First-principles data

| Compound | Space group | Functional | Result |
|---|---|---|---|
| Ca2TeF2 | I4/mmm | DFT (r2SCAN) | dimensionless Fröhlich hole–phonon coupling constant 3.42; hole polaron stabilization energy 131 meV |
| SmBi2O4I | P4/mmm | DFT (r2SCAN) | dimensionless Fröhlich hole–phonon coupling constant 3.01; hole polaron stabilization energy 122 meV; hole effective mass including the polaron correction 2.5 m_0 |
| monoclinic Ti5CaSr2Ba2O15 | #6 | DFT (r2SCAN) | dimensionless Fröhlich hole–phonon coupling constant 3.36; hole polaron stabilization energy 267 meV |
| CuAuAl2O4 | P-6m2 | DFT (r2SCAN) | dimensionless Fröhlich hole–phonon coupling constant 0.909; hole polaron stabilization energy 75 meV; hole effective mass including the polaron correction 1.2 m_0 |
| hexagonal Nb2Sr4O9 | #176 | DFT (r2SCAN) | dimensionless Fröhlich hole–phonon coupling constant 8.39 |
| orthorhombic Cr3Y2O12 | #70 | DFT (r2SCAN) | dimensionless Fröhlich hole–phonon coupling constant 7.01 |
| Ba2Nb2TeO10 | Pbca | DFT (r2SCAN) | dimensionless Fröhlich hole–phonon coupling constant 9.70 |
| Bi14WO24 | P1 | DFT (r2SCAN) | dimensionless Fröhlich hole–phonon coupling constant 5.90 |